## bare TiN(100) versus amorphous SiO2 with 4.1 OH per nm², initial uptake of TiCl4 after the inhibitor acetic acid (100 Pa; a layer with a one-molecule gap in each cell wherever it stays), precursor at 10 Pa
transition-state theory on rev-vdW-DF2//r²SCAN+rVV10 (no better than guessing on published processes) results
remark: this method missed its lab check on sticking probabilities; first steps on ideal surfaces, not a film's selectivity; one patch of a glass that a learned potential made; the limits are for a further step that takes 1 s or no time; the slab has a lower form; this approach missed its lab check on selectivity; uptake on TiN(100) is rough
lower end of the estimated range of log10 of the TiN(100) versus SiO2 uptake-rate ratio at 150 °C: -0.9
upper bound on log10(r_TiN(100)/r_SiO2) at 150 °C: 6.3